Q: What does DFT-PBEsol give for tetragonal Al4NiCo2Ru (No. 123) ((100) biaxial strain, ε = +1.2%)?
A: The atomic volume is 12.1 Å3/atom.